- intermetallic Y3Rh2Au (P4/mmm): PBEsol mass density 9.087 g cm⁻³, mean nearest-neighbour distance 2.955 angstrom, lattice parameter a 3.411 angstrom, lattice parameter c 10.52 angstrom, average Rh-site bond length (8 nearest neighbors) 2.940 angstrom
- Ba2Pb2As2O (I4/mmm): r2SCAN mass density 6.916 g cm⁻³, mean nearest-neighbour distance 2.794 angstrom, lattice parameter a 4.954 angstrom, lattice parameter c 16.72 angstrom, average Pb-site bond length (2 nearest neighbors) 2.477 angstrom
- nickel tin antimonide (Ni4SnSb) (P4mm): PBEsol mass density 9.397 g cm⁻³, mean nearest-neighbour distance 2.502 angstrom, lattice parameter a 3.721 angstrom, lattice parameter c 6.066 angstrom, d_avg (Ni site to first-shell neighbours) 2.574 angstrom
- silver chromium manganese selenide (AgCr4MnSe8) (F-43m), biaxial ε∥ = -1.6%, (001) plane: PBEsol mass density 5.829 g cm⁻³, mean nearest-neighbour distance 2.458 angstrom, shortest Ag–neighbor distance in the first coordination shell 2.504 angstrom, first-shell Ag bond distance (max.) 2.504 angstrom, (001) out-of-plane strain 2.064 %
- copper germanide (CuGe) (P213): PBEsol mass density 7.774 g cm⁻³, mean nearest-neighbour distance 2.588 angstrom, lattice parameter a 4.882 angstrom, average Cu-site bond length (13 nearest neighbors) 2.799 angstrom
- strontium copper cadmium germanide (Sr2Cu2CdGe3) (Amm2): r2SCAN mass density 6.035 g cm⁻³, mean nearest-neighbour distance 2.698 angstrom, lattice parameter a 4.448 angstrom, b 4.328 angstrom, lattice parameter c 18.08 angstrom, average Cd-site bond length (3 nearest neighbors) 2.660 angstrom
- TlSrF3 (Pm-3m): HSE06 (remark: doubtful: two programs disagree under PBEsol) mass density 5.409 g cm⁻³, mean nearest-neighbour distance 2.571 angstrom, lattice parameter a 4.750 angstrom, average Sr-site bond length (6 nearest neighbors) 2.375 angstrom
- CsKSF6 (P312): HSE06 mass density 2.668 g cm⁻³, mean nearest-neighbour distance 2.069 angstrom, lattice parameter a 6.240 angstrom, lattice parameter c 5.871 angstrom, average S-site bond length (6 nearest neighbors) 1.846 angstrom
- intermetallic MgCoIrSn (F-43m), biaxial ε∥ = -3%, (110) plane: PBEsol mass density 11.47 g cm⁻³, mean nearest-neighbour distance 2.590 angstrom, shortest Ir–neighbor distance in the first coordination shell 2.602 angstrom, first-shell Ir bond distance (max.) 2.693 angstrom, (110) out-of-plane strain 2.460 %
- UFe2In (Fm-3m): PBEsol (remark: doubtful) mass density 12.26 g cm⁻³, mean nearest-neighbour distance 2.734 angstrom, lattice parameter a 6.314 angstrom, average Fe-site bond length (8 nearest neighbors) 2.734 angstrom
- intermetallic MgNi2Al (P63/mmc): r2SCAN mass density 5.078 g cm⁻³, mean nearest-neighbour distance 2.445 angstrom, lattice parameter a 4.039 angstrom, lattice parameter c 7.809 angstrom, closest interatomic contact involving nickel 2.408 angstrom
- calcium lead aluminum oxide (CaPbAl2O5) (Cm): PBEsol mass density 5.896 g cm⁻³, mean nearest-neighbour distance 1.946 angstrom, lattice parameter a 7.780 angstrom, b 14.04 angstrom, lattice parameter c 5.503 angstrom, conventional unit-cell parameter β 134.4 °
- intermetallic Mn4Fe8NiPd (C2): PBEsol (remark: doubtful) mass density 9.160 g cm⁻³, mean nearest-neighbour distance 2.415 angstrom, lattice parameter a 4.299 angstrom, b 17.41 angstrom, lattice parameter c 4.298 angstrom, conventional unit-cell parameter β 110.4 °
- intermetallic TiNi3Al5 (Imm2): r2SCAN mass density 4.359 g cm⁻³, mean nearest-neighbour distance 2.437 angstrom, lattice parameter a 4.042 angstrom, b 11.87 angstrom, lattice parameter c 5.701 angstrom, average Ni-site bond length (8 nearest neighbors) 2.456 angstrom
- C4H9NO2Se (P-1): HSE06+D3 mass density 1.972 g cm⁻³, mean nearest-neighbour distance 1.152 angstrom, lattice parameter a 5.198 angstrom, b 5.463 angstrom, lattice parameter c 11.61 angstrom, d_avg (Se site to first-shell neighbours) 1.468 angstrom
- lanthanum palladium aluminum silicide (La2Pd4Al3Si) (P-4m2): r2SCAN mass density 6.965 g cm⁻³, mean nearest-neighbour distance 2.676 angstrom, lattice parameter a 4.384 angstrom, lattice parameter c 10.08 angstrom, d_avg (Al site to first-shell neighbours) 2.525 angstrom
- intermetallic PtNi3 (I4/mmm), opposite spins on successive (100) layers: r2SCAN mass density 13.06 g cm⁻³, mean nearest-neighbour distance 2.551 angstrom
- Tl2VSCl5 (I4mm): HSE06 mass density 4.621 g cm⁻³, mean nearest-neighbour distance 2.522 angstrom, lattice parameter a 6.889 angstrom, lattice parameter c 10.13 angstrom, average V-site bond length (6 nearest neighbors) 2.295 angstrom
- NaInSnTe4 (I-4): HSE06 mass density 4.641 g cm⁻³, mean nearest-neighbour distance 2.819 angstrom, lattice parameter a 6.949 angstrom, lattice parameter c 11.37 angstrom, average Na-site bond length (4 nearest neighbors) 3.131 angstrom
- hafnium niobium carbide (Hf2Nb2C3) (C2/m): r2SCAN mass density 10.26 g cm⁻³, mean nearest-neighbour distance 2.199 angstrom, lattice parameter a 10.80 angstrom, b 3.234 angstrom, lattice parameter c 5.508 angstrom, conventional unit-cell parameter β 103.1 °
- thallium tungsten oxide (Tl4WO5) (I4): HSE06 mass density 9.620 g cm⁻³, mean nearest-neighbour distance 2.101 angstrom, lattice parameter a 9.604 angstrom, lattice parameter c 4.047 angstrom, average Tl-site bond length (5 nearest neighbors) 2.818 angstrom
- intermetallic YAuPb (P63/mmc): r2SCAN mass density 11.07 g cm⁻³, mean nearest-neighbour distance 2.952 angstrom, lattice parameter a 4.782 angstrom, lattice parameter c 7.467 angstrom, average Au-site bond length (3 nearest neighbors) 2.761 angstrom
- GeCO4 (I-4): HSE06 mass density 3.700 g cm⁻³, mean nearest-neighbour distance 1.445 angstrom, lattice parameter a 4.476 angstrom, lattice parameter c 6.660 angstrom, average C-site bond length (4 nearest neighbors) 1.384 angstrom
- CsPbInBr5Cl (P1), at 3 GPa: PBEsol (remark: doubtful) mass density 5.730 g cm⁻³, shortest In–neighbor distance in the first coordination shell 2.534 angstrom, first-shell In bond distance (max.) 2.685 angstrom, ΔV/V0 -28.85 %